Simulation summary

FrBaF$_{3}$ [R3c]; DFT-PBEsol; E$_{f}$: -3.32 eV per atom
YAu2Ge2 [I4/mmm], at 3 GPa; hybrid DFT (HSE06); computed VBM–CBM gap: 0.00 eV